First-principles data

Sr4MnO6 (R-3c) by PBE+U -> formation energy -2.82 eV per atom
CsCl-type CsAu (Pm-3m), +1% uniaxial strain along [110] by DFT (PBE) -> static dielectric constant ε_0 10.4